* SiC in P-6m2, started as P-6m2: GFN1-xTB (tight binding) calculated smallest direct gap 2.285 eV; vs measured: SiC (cubic, F-43m): smallest direct gap 6.0 eV (300 K)
* InCuSSe in I212121: DFT (LDA) longest distance from Se to its first shell of neighbours 2.574 Å
* Co2BaGe2O8 in P1: PBE+U volume 17 Å³ per atom
* SnPbP2 in R3m: PBE+D3(BJ) lattice constant a 4.019 Å, lattice constant c 26.16 Å, density 5.280 g/cm³, mean distance to the nearest neighbour 2.561 Å